r2SCAN gives Pt on Ta's site in amorphous TaC (mean over sites) (remark: not checked against measurements; a learned potential made the glass; other atoms move most in some hops; some hops don't start from their lowest state; only 2 sites gave a value; sites were chosen for an easy hop of the host's atom) an activation energy of the vacancy hop relative to Ta's own (barrier difference less binding) of -1.11 eV.